First-principles data

When the argon interstitial (Ar_i) in rhombohedral barium titanate in R3m is calculated with DD-RSH-CAM (remark: the guest may have taken a host atom's site), the distance from the Ar atom to its nearest neighbour, O (charge +3) is 2.38 Å, the distance from the Ar atom to its nearest neighbour, O (charge +2) is 2.33 Å and the distance from the Ar atom to its nearest neighbour, Ti (charge 0) is 2.46 Å.
When the reaction O-H* + SiMe3Cl → O-SiMe3* + HCl (SiMe3Cl = chlorotrimethylsilane) on methylated amorphous SiO2 with 2.8 × 10¹⁴ Si-CH3/cm² and 1.4 × 10¹⁴ OH/cm² (SiOCH model) (1.45 nm² cell) is calculated with HSE06-D3(BJ)//r2SCAN+rVV10 (remark: r2SCAN+rVV10 missed its lab check on barriers; one patch of a glass that a learned potential made; the slab may have a lower form), the activation barrier (from the adsorbed state) is 1.43 eV and the transition-state energy (relative to the separated reactants) is 0.70 eV.